{"formula": "Al1 Co3 Ni1 Si3 (11-23)", "sg": "R3", "xc": "RPBE", "ΔE_C (RPBE) [eV]": 2.06}
{"formula": "Cu4 Li1 Th1 (10-10)", "sg": "P6₃mc", "xc": "RPBE", "ΔE_C (RPBE) [eV]": 2.53}
{"formula": "Pd8InB", "sg": "R-3", "case": "(0001) surface", "xc": "RPBE", "ΔE_C (RPBE) [eV]": 2.64, "*CH₃ adsorption energy ΔE from RPBE [eV]": 1.08, "energy of adsorption of C minus that of CH₃ using the Hammer–Hansen–Nørskov revised PBE (RPBE) functional [eV]": 1.56}
{"formula": "Ga3 Pt1 Sr2 (0001)", "sg": "P-6m2", "xc": "RPBE", "ΔE_C (RPBE) [eV]": 3.60}
{"formula": "In6 Ni12 Ta1 Te12 (010)", "sg": "P-1", "xc": "RPBE", "ΔE_C (RPBE) [eV]": 3.92}
{"formula": "Pd7GaAs2", "sg": "I4/mmm", "case": "(001) surface", "xc": "RPBE", "ΔE_C (RPBE) [eV]": 3.17, "energy of adsorption of C minus that of CH₃ using the Hammer–Hansen–Nørskov revised PBE (RPBE) functional [eV]": 2.39}
{"formula": "Al8 Hf1 Ni10 Zn1", "sg": "I4/m", "xc": "RPBE", "remark": "+1.89 eV on another face", "ΔE_C (RPBE) [eV]": 2.29}
{"formula": "Ge2 Ni1 (010)", "sg": "Pnnm", "xc": "RPBE", "ΔE_C (RPBE) [eV]": 3.55, "*CH₃ adsorption energy ΔE from RPBE [eV]": 0.62, "energy of adsorption of C minus that of CH₃ using the Hammer–Hansen–Nørskov revised PBE (RPBE) functional [eV]": 2.93}
{"formula": "Al15 C32 Hf1 Lu20 Pa3 Zr1 (001)", "sg": "Cm", "xc": "RPBE", "ΔE_C (RPBE) [eV]": 2.61}